Relaxed structures from a DFT study of Au on Al's site at the Al core of the 90° Shockley partial in AlSb (F-43m)

They can include metastable forms and reference structures, such as a clean host or a free molecule. Learned potentials proposed many of the starting structures, and made any amorphous part.

The defect in the dipole's cell (Al287AuSb288, charge -2), relaxed in r2SCAN:
576
Lattice="21.3824 -21.4636 0.0156 23.9224 21.4636 -0.0279 0 0 17.4789" pbc="T T T"
Sb 22.257 -18.339 0.023
Al 24.754 -17.433 0.029
Sb 17.065 -14.754 0.014
Sb 24.638 -14.756 0.018
Al 19.594 -13.86 0.019
Al 27.123 -13.81 0.011
Sb 11.949 -11.197 0.022
Sb 19.561 -11.18 0.015
Sb 27.091 -11.147 0.007
Al 22.087 -10.284 0.012
Sb 22.123 -7.607 0.011
Sb 29.62 -7.604 0.004
Al 17.091 -6.709 0.003
Al 24.646 -6.7 0.007
Al 32.129 -6.733 0.019
Al 9.396 -6.648 0.02
Sb 32.172 -4.073 0.018
Sb 9.333 -3.956 0.027
Sb 24.766 -4.026 0.009
Al 4.194 -3.12 0.023
Al 19.777 -3.139 0.005
Al 27.289 -3.107 -0.005
Sb 27.626 -0.445 -0.008
Al 22.652 0.449 -0.005
Al 1.275 0.456 0.044
Sb 8.327 3.143 0.007
Sb 22.998 3.116 -0.005
Sb 30.634 3.076 -0.005
Sb 38.58 3.08 0.008
Al 33.255 3.888 0.037
Al 25.543 4.029 -0.001
Al 41.099 4.03 -0.006
Sb 33.308 6.611 0.015
Sb 18.156 6.681 -0.012
Sb 25.675 6.709 0
Al 35.85 7.549 -0.007
Al 20.661 7.587 -0.01
Al 28.216 7.601 0.006
Sb 20.711 10.263 -0.005
Sb 28.265 10.288 0.001
Al 15.722 11.137 0.011
Al 23.218 11.175 -0.008
Al 30.803 11.182 0.009
Sb 15.696 13.791 0.041
Sb 23.191 13.854 -0.012
Sb 30.791 13.876 -0.002
Al 18.188 14.686 -0.019
Al 25.702 14.756 -0.009
Sb 25.601 17.434 -0.015
Al 20.556 18.313 -0.017
Sb 3.829 -0.451 0.115
Al 8.858 0.485 0.123
Al 34.693 -3.294 0.158
Au 15.063 0.663 0.287
Sb 35.168 -0.678 0.613
Al 12.936 0.786 1.615
Sb 37.823 -0.653 1.912
Al 13.251 -6.641 2.135
Sb 13.305 -3.945 2.051
Sb 31.239 -0.477 2.116
Al 18.854 0.416 2.148
Sb 11.921 3.231 2.112
Al 9.474 7.652 2.129
Sb 18.489 -18.327 2.196
Al 21.001 -17.426 2.206
Sb 20.872 -14.753 2.2
Sb 28.367 -14.713 2.18
Al 15.741 -13.906 2.199
Al 23.384 -13.857 2.2
Sb 15.743 -11.201 2.194
Sb 23.343 -11.183 2.194
Sb 30.826 -11.163 2.171
Al 10.684 -10.255 2.21
Al 18.285 -10.296 2.201
Al 25.85 -10.272 2.195
Al 33.346 -10.339 2.18
Sb 33.336 -7.698 2.183
Sb 18.327 -7.607 2.207
Sb 25.879 -7.602 2.191
Sb 10.698 -7.542 2.206
Al 20.87 -6.714 2.198
Al 28.391 -6.707 2.184
Sb 5.52 -3.988 2.213
Sb 20.997 -4.035 2.204
Sb 28.482 -4.035 2.181
Al 38.254 -3.283 2.165
Al 15.934 -3.181 2.182
Al 30.996 -3.155 2.196
Al 23.539 -3.121 2.191
Al 8.051 -3.032 2.247
Sb 23.841 -0.45 2.196
Al 26.389 0.471 2.16
Al 42.832 0.473 2.168
Sb 4.619 3.117 2.196
Sb 19.21 3.085 2.152
Sb 26.799 3.131 2.185
Al 37.161 3.874 2.18
Al 21.739 4.001 2.167
Al 29.387 3.998 2.184
Al 7.073 4.091 2.162
Al 14.361 4.21 2.165
Sb 37.119 6.598 2.175
Sb 21.896 6.682 2.175
Sb 29.484 6.689 2.189
Sb 14.44 6.843 2.193
Al 32.047 7.544 2.207
Al 16.964 7.61 2.177
Al 24.416 7.601 2.18
Sb 16.977 10.264 2.189
Sb 24.474 10.284 2.179
Sb 32.081 10.256 2.192
Al 19.472 11.162 2.181
Al 26.998 11.191 2.183
Sb 19.436 13.828 2.178
Sb 26.987 13.876 2.179
Al 21.928 14.74 2.174
Al 29.514 14.79 2.185
Sb 21.817 17.411 2.165
Al 24.305 18.326 2.167
Sb 23.97 21 2.185
Al 35.836 -6.856 2.271
Sb 16.321 -0.557 2.281
Al 5.157 0.466 2.264
Sb 34.506 3.014 2.278
Sb 35.798 -4.212 2.368
Sb 7.778 -0.35 2.42
Al 33.719 0.43 2.547
Sb 12.767 -0.416 4.052
Al 38.914 0.438 4.199
Al 12.161 -3.027 4.289
Sb 41.512 -0.462 4.275
Al 30.083 0.447 4.296
Sb 15.531 3.106 4.304
Sb 38.555 3.1 4.344
Al 41.097 4.014 4.343
Al 10.717 4.152 4.321
Sb 10.711 6.803 4.311
Al 20.551 18.333 4.337
Sb 22.26 -18.34 4.391
Al 24.758 -17.435 4.396
Sb 17.061 -14.768 4.378
Sb 24.629 -14.764 4.386
Al 19.591 -13.873 4.383
Al 27.125 -13.859 4.381
Sb 11.952 -11.2 4.389
Sb 19.563 -11.193 4.38
Sb 27.074 -11.194 4.377
Al 14.481 -10.254 4.374
Al 22.087 -10.294 4.379
Al 29.577 -10.314 4.362
Sb 29.57 -7.664 4.368
Sb 22.128 -7.617 4.376
Sb 14.504 -7.546 4.356
Al 32.091 -6.879 4.368
Al 17.072 -6.697 4.402
Al 24.647 -6.704 4.374
Al 9.452 -6.557 4.398
Sb 32.076 -4.249 4.356
Sb 39.483 -4.093 4.38
Sb 17.163 -4.016 4.419
Sb 24.769 -4.03 4.37
Sb 9.483 -3.822 4.409
Al 4.164 -3.131 4.386
Al 19.739 -3.126 4.383
Al 27.29 -3.122 4.364
Sb 3.815 -0.457 4.385
Sb 20.022 -0.452 4.401
Sb 27.564 -0.45 4.356
Al 1.28 0.458 4.372
Al 22.602 0.451 4.381
Sb 22.987 3.116 4.355
Sb 30.641 3.09 4.394
Sb 8.233 3.265 4.385
Al 18.036 3.992 4.356
Al 25.536 4.03 4.36
Sb 33.308 6.63 4.421
Sb 18.161 6.667 4.36
Sb 25.678 6.713 4.364
Al 35.86 7.548 4.369
Al 20.665 7.576 4.364
Al 28.221 7.611 4.366
Al 13.205 7.673 4.378
Sb 13.202 10.314 4.375
Sb 20.709 10.251 4.362
Sb 28.281 10.304 4.365
Al 15.731 11.108 4.383
Al 23.213 11.167 4.366
Al 30.821 11.215 4.367
Sb 15.719 13.752 4.413
Sb 23.184 13.844 4.36
Sb 30.837 13.923 4.364
Al 18.187 14.702 4.367
Al 25.692 14.747 4.361
Sb 25.58 17.423 4.355
Al 34.509 -3.314 4.54
Al 15.256 0.417 4.496
Al 33.274 3.919 4.469
Al 8.823 0.678 4.736
Sb 33.99 -0.69 5.02
Al 11.162 0.679 5.846
Sb 31.379 -0.658 6.342
Sb 37.928 -0.503 6.441
Al 30.96 -3.287 6.536
Al 38.217 -3.183 6.543
Sb 23.882 -0.45 6.544
Al 42.769 0.45 6.485
Sb 11.908 3.188 6.467
Al 14.403 4.05 6.507
Sb 14.429 6.718 6.532
Al 9.471 7.644 6.511
Al 16.942 7.569 6.547
Al 19.467 11.142 6.546
Sb 19.441 13.809 6.542
Sb 26.969 13.853 6.546
Al 21.924 14.749 6.54
Al 29.492 14.753 6.545
Sb 21.811 17.427 6.529
Al 24.302 18.338 6.536
Sb 23.964 21.015 6.523
Sb 18.457 -18.343 6.563
Al 20.977 -17.445 6.572
Sb 20.858 -14.768 6.572
Sb 28.357 -14.71 6.586
Al 15.791 -13.86 6.567
Al 23.372 -13.872 6.572
Sb 15.768 -11.17 6.554
Sb 23.331 -11.196 6.567
Sb 30.824 -11.164 6.55
Al 10.691 -10.25 6.574
Al 18.309 -10.292 6.569
Al 25.838 -10.288 6.56
Al 33.335 -10.308 6.576
Sb 33.328 -7.664 6.581
Sb 18.354 -7.615 6.568
Sb 25.862 -7.619 6.561
Sb 10.706 -7.536 6.578
Al 35.843 -6.851 6.602
Al 20.889 -6.711 6.56
Al 28.374 -6.744 6.557
Al 13.258 -6.615 6.559
Sb 28.441 -4.081 6.557
Sb 5.473 -4.035 6.565
Sb 21.019 -4.034 6.551
Sb 13.313 -3.906 6.56
Al 7.984 -3.071 6.574
Al 15.926 -3.054 6.618
Al 23.561 -3.119 6.558
Al 4.902 0.448 6.627
Al 18.818 0.44 6.632
Al 26.419 0.478 6.552
Sb 4.596 3.124 6.576
Sb 19.252 3.1 6.551
Sb 26.79 3.142 6.55
Sb 34.725 3.081 6.646
Al 21.774 4.007 6.551
Al 29.363 4.023 6.553
Al 37.269 3.996 6.569
Al 7.059 4.093 6.594
Sb 21.908 6.688 6.551
Sb 29.477 6.709 6.557
Sb 37.185 6.686 6.552
Al 24.427 7.596 6.553
Al 32.031 7.592 6.576
Sb 16.972 10.225 6.559
Sb 24.474 10.276 6.551
Sb 32.076 10.291 6.559
Al 26.996 11.173 6.552
Sb 35.806 -4.206 6.651
Sb 7.385 -0.451 6.685
Sb 16.22 -0.382 6.825
Al 35.463 0.481 6.87
Sb 11.153 -0.433 8.338
Al 11.8 -3.036 8.645
Sb 27.083 -11.15 8.75
Al 14.496 -10.275 8.744
Al 29.591 -10.264 8.731
Sb 14.543 -7.58 8.72
Sb 29.613 -7.602 8.745
Sb 39.475 -4.108 8.711
Sb 17.233 -4.028 8.746
Sb 24.788 -4.015 8.746
Al 19.8 -3.134 8.747
Al 27.32 -3.106 8.749
Sb 20.182 -0.474 8.731
Sb 41.642 -0.466 8.712
Sb 27.752 -0.444 8.669
Al 30.358 0.45 8.672
Al 39.096 0.4 8.654
Al 22.711 0.451 8.744
Sb 8.302 3.121 8.74
Sb 23.018 3.121 8.738
Sb 30.683 3.115 8.71
Sb 38.572 3.065 8.745
Sb 15.627 3.269 8.727
Al 25.558 4.03 8.747
Al 41.094 4.015 8.737
Al 10.739 4.12 8.658
Al 18.12 4.081 8.74
Sb 18.196 6.736 8.74
Sb 25.681 6.709 8.742
Sb 33.315 6.659 8.749
Sb 10.705 6.773 8.69
Al 13.212 7.62 8.716
Al 20.696 7.62 8.736
Al 35.867 7.565 8.74
Sb 13.205 10.272 8.729
Sb 20.722 10.287 8.738
Sb 28.262 10.277 8.743
Al 15.725 11.101 8.739
Al 23.226 11.19 8.734
Sb 23.189 13.865 8.729
Sb 30.773 13.858 8.74
Al 18.183 14.693 8.717
Al 25.7 14.761 8.731
Sb 25.589 17.436 8.725
Al 20.549 18.32 8.717
Sb 22.239 -18.345 8.763
Al 24.734 -17.436 8.768
Sb 17.065 -14.764 8.758
Sb 24.628 -14.759 8.76
Al 19.594 -13.87 8.763
Al 27.113 -13.813 8.756
Sb 11.956 -11.185 8.763
Sb 19.566 -11.189 8.759
Al 22.091 -10.286 8.754
Sb 22.132 -7.606 8.75
Al 9.373 -6.675 8.765
Al 17.099 -6.705 8.751
Al 24.656 -6.695 8.75
Al 32.125 -6.738 8.76
Sb 32.177 -4.075 8.758
Sb 9.283 -3.995 8.771
Al 4.18 -3.123 8.762
Al 1.242 0.449 8.779
Al 8.665 0.43 8.834
Al 33.294 3.955 8.783
Al 28.221 7.593 8.751
Al 30.796 11.17 8.753
Sb 15.71 13.747 8.757
Al 34.701 -3.286 8.875
Sb 3.795 -0.456 8.856
Al 15.09 0.682 9.084
Sb 35.183 -0.673 9.237
Al 12.734 0.673 10.175
Sb 13.332 -3.895 10.773
Sb 37.818 -0.645 10.75
Sb 11.932 3.183 10.815
Sb 18.481 -18.334 10.944
Sb 20.872 -14.758 10.946
Sb 28.359 -14.721 10.921
Al 15.745 -13.905 10.942
Al 23.383 -13.857 10.945
Sb 15.749 -11.199 10.936
Sb 23.347 -11.18 10.938
Sb 30.817 -11.155 10.911
Al 18.291 -10.295 10.942
Al 25.854 -10.263 10.939
Al 33.329 -10.314 10.918
Sb 33.32 -7.673 10.938
Sb 18.342 -7.607 10.946
Sb 25.89 -7.591 10.935
Sb 10.713 -7.527 10.945
Al 20.885 -6.711 10.938
Al 28.402 -6.689 10.932
Al 13.266 -6.603 10.868
Sb 21.03 -4.031 10.94
Sb 28.513 -4.017 10.938
Al 38.238 -3.279 10.914
Al 15.98 -3.071 10.906
Al 23.576 -3.112 10.936
Sb 23.961 -0.448 10.919
Al 19.048 0.439 10.94
Al 26.539 0.453 10.906
Al 42.813 0.463 10.915
Sb 4.601 3.113 10.933
Sb 19.289 3.115 10.923
Sb 26.832 3.127 10.921
Al 37.163 3.869 10.925
Al 21.797 4.027 10.927
Al 29.418 3.982 10.94
Al 7.057 4.078 10.893
Al 14.378 4.16 10.883
Sb 37.128 6.598 10.918
Sb 21.92 6.703 10.921
Sb 29.501 6.679 10.928
Sb 14.445 6.804 10.919
Al 16.961 7.613 10.925
Al 24.435 7.613 10.926
Al 9.46 7.66 10.864
Sb 16.972 10.267 10.935
Sb 24.48 10.293 10.921
Sb 32.089 10.266 10.935
Al 19.467 11.171 10.921
Al 27.003 11.194 10.925
Sb 19.428 13.839 10.919
Sb 26.982 13.876 10.92
Al 21.921 14.748 10.915
Al 29.508 14.784 10.928
Sb 21.806 17.419 10.906
Al 24.296 18.33 10.909
Sb 23.963 21.004 10.934
Al 20.993 -17.432 10.953
Al 10.694 -10.243 10.954
Al 35.845 -6.905 10.972
Sb 35.816 -4.29 11.04
Sb 5.503 -3.996 10.954
Al 31.037 -3.141 10.957
Al 8.03 -3.044 10.996
Sb 16.558 -0.45 10.991
Sb 31.328 -0.47 10.95
Al 5.121 0.46 11.016
Sb 34.512 3.051 10.996
Al 32.058 7.554 10.959
Sb 7.723 -0.369 11.188
Al 33.818 0.447 11.179
Sb 12.817 -0.407 12.692
Al 12.183 -2.999 13.02
Al 38.941 0.401 12.997
Sb 15.544 3.113 13.038
Al 10.706 4.151 12.999
Sb 10.709 6.804 13.031
Sb 22.265 -18.337 13.137
Al 24.764 -17.431 13.142
Sb 17.06 -14.776 13.122
Sb 24.639 -14.757 13.129
Al 19.589 -13.873 13.126
Al 27.135 -13.844 13.122
Sb 11.958 -11.198 13.131
Sb 19.567 -11.192 13.122
Sb 27.091 -11.173 13.119
Al 22.092 -10.288 13.122
Al 29.592 -10.272 13.105
Al 14.484 -10.242 13.109
Sb 22.139 -7.61 13.119
Sb 29.606 -7.614 13.116
Sb 14.511 -7.53 13.086
Al 32.115 -6.753 13.123
Al 17.077 -6.672 13.122
Al 24.659 -6.69 13.12
Al 9.46 -6.547 13.134
Sb 39.477 -4.081 13.129
Sb 17.182 -3.988 13.129
Sb 24.799 -4.017 13.119
Sb 9.5 -3.814 13.14
Al 4.165 -3.127 13.132
Al 19.768 -3.119 13.112
Al 27.329 -3.101 13.135
Sb 35.119 -0.678 13.131
Sb 41.549 -0.453 13.059
Sb 27.694 -0.442 13.133
Al 1.292 0.46 13.126
Al 22.719 0.451 13.115
Sb 23.025 3.124 13.111
Sb 30.658 3.079 13.149
Sb 38.542 3.073 13.096
Sb 8.232 3.246 13.107
Al 18.044 4.007 13.098
Al 25.569 4.029 13.107
Al 41.076 4.003 13.091
Sb 18.165 6.682 13.105
Sb 25.695 6.714 13.104
Al 35.864 7.546 13.112
Al 20.669 7.587 13.103
Al 28.235 7.611 13.106
Al 13.197 7.693 13.079
Sb 13.199 10.332 13.097
Sb 20.709 10.261 13.101
Sb 28.289 10.305 13.103
Al 15.728 11.127 13.127
Al 23.214 11.175 13.105
Al 30.828 11.219 13.112
Sb 23.182 13.852 13.099
Sb 30.845 13.928 13.104
Al 18.181 14.717 13.111
Al 25.691 14.753 13.102
Sb 25.579 17.429 13.096
Al 20.549 18.344 13.085
Sb 32.144 -4.105 13.155
Al 34.636 -3.252 13.192
Sb 3.836 -0.451 13.166
Sb 20.179 -0.462 13.154
Al 15.324 0.416 13.171
Al 33.274 3.908 13.215
Sb 33.317 6.625 13.164
Sb 15.711 13.77 13.156
Al 30.276 0.397 13.259
Al 8.874 0.666 13.463
Al 11.251 0.684 14.528
Al 42.816 0.457 15.238
Sb 11.884 3.218 15.159
Al 14.355 4.12 15.174
Sb 14.417 6.773 15.24
Al 9.484 7.649 15.241
Sb 18.464 -18.339 15.307
Al 20.983 -17.438 15.316
Sb 20.866 -14.76 15.313
Sb 28.371 -14.707 15.321
Al 15.774 -13.871 15.303
Al 23.38 -13.861 15.312
Sb 15.76 -11.177 15.289
Sb 23.343 -11.183 15.308
Sb 30.834 -11.157 15.284
Al 18.3 -10.288 15.302
Al 25.852 -10.265 15.299
Al 33.339 -10.287 15.303
Al 10.695 -10.244 15.313
Sb 18.345 -7.608 15.294
Sb 25.889 -7.593 15.304
Sb 33.334 -7.64 15.313
Sb 10.718 -7.526 15.313
Al 35.843 -6.808 15.349
Al 20.884 -6.711 15.299
Al 28.403 -6.688 15.302
Al 13.269 -6.597 15.291
Sb 5.495 -4.019 15.304
Sb 21.015 -4.036 15.293
Sb 28.524 -4.024 15.316
Sb 13.35 -3.888 15.284
Al 38.23 -3.152 15.3
Al 8.015 -3.063 15.312
Al 23.558 -3.121 15.296
Al 15.965 -3.01 15.33
Al 31.018 -3.041 15.321
Sb 23.901 -0.455 15.306
Sb 31.696 -0.48 15.332
Sb 37.931 -0.482 15.268
Al 18.854 0.423 15.306
Al 26.432 0.467 15.289
Sb 4.621 3.128 15.318
Sb 19.237 3.091 15.291
Sb 26.804 3.136 15.299
Al 21.76 4.008 15.288
Al 29.377 4.026 15.305
Al 37.23 3.951 15.307
Al 7.085 4.096 15.323
Sb 21.906 6.688 15.288
Sb 29.481 6.712 15.3
Sb 37.171 6.654 15.294
Al 16.936 7.591 15.285
Al 24.427 7.597 15.288
Al 32.038 7.582 15.322
Sb 16.967 10.249 15.307
Sb 24.476 10.279 15.286
Sb 32.084 10.287 15.303
Al 19.466 11.147 15.286
Al 27 11.179 15.288
Sb 19.44 13.811 15.28
Sb 26.978 13.861 15.283
Al 21.924 14.75 15.283
Al 29.503 14.765 15.284
Sb 21.814 17.426 15.27
Al 24.305 18.338 15.282
Sb 23.995 21.016 15.281
Sb 35.81 -4.166 15.389
Al 4.986 0.458 15.392
Sb 34.688 3.003 15.386
Sb 7.503 -0.429 15.481
Sb 16.281 -0.358 15.508
Al 35.294 0.351 15.535
Sb 11.455 -0.34 17.101
Al 30.196 0.402 17.312
Al 11.87 -3.004 17.382
Al 39.179 0.442 17.381
Sb 15.423 3.292 17.42
Al 10.763 4.133 17.385
Sb 10.72 6.784 17.425
Al 13.222 7.637 17.448
Al 14.488 -10.281 17.478
Al 29.6 -10.265 17.469
Sb 14.535 -7.586 17.455
Sb 39.485 -4.122 17.45
Sb 17.215 -4.035 17.475
Sb 20.119 -0.476 17.47
Sb 41.687 -0.47 17.455
Al 17.983 4.006 17.45
Sb 13.211 10.285 17.455
